| compound | case | method | zero-point energy correction to the adsorption energy before reaction [eV] |
|---|---|---|---|
| H-precovered InN(0001) | reaction SiH2Cl2(g) + H* → SiH2Cl* + HCl(g) (exchange with a surface group; the molecule's Cl atom bonds to the surface group's H atom, and the rest of the molecule stays on the surface) at a surface In atom, θ_H = 0.75 ML, cell area 1.30 nm² | r2SCAN+rVV10 | 0.02 |